First-principles data

compound	symmetry	system	theory	remark	result
ordered ZnSe0.125Te0.875	Pmm2	-	r2SCAN	-	V/N 28 Å^3/atom
Nb2Rh2InSb	I-42d	-	TPSSh	-	calculated direct band gap 0.803 eV
Pb4PSbBr2	P2/m	-	r2SCAN	-	V/N 32 Å^3/atom
Mo2Nb2S7Se	P3m1	-	GFN1-xTB (tight binding)	doubtful: it relaxed to a cell whose proportions differ from the given one's by over 8%	calculated bandgap 0.0 eV
Mn7Co	Fm-3m	-	HSE06	not the ground state; doubtful	bulk modulus K 306 GPa
FePd2Ni	P4/mmm	+2% equibiaxial strain in (001), other strain components zero	r2SCAN	-	density of states within about 0.2 eV of the Fermi energy 0.653 states/eV per atom; avg. Fermi velocity v_F 3.340 10⁵ m/s; spin polarisation in the vicinity of the Fermi level -64.44 %; largest atomic spin magnetic moment 3.533 μ_B; orbital moment m_orb of the most strongly magnetic element 0.056 μ_B; strain energy 12.61 meV/atom
Cd4Au5	I4/mmm	keeping the Au5Ag4 lattice	OFR2	-	density of states within about 0.2 eV of the Fermi energy 0.286 states/eV per atom
AlIn5P6	Pm	-	PBEsol	-	harmonic average of the effective mass of holes over crystal directions 0.178 m_e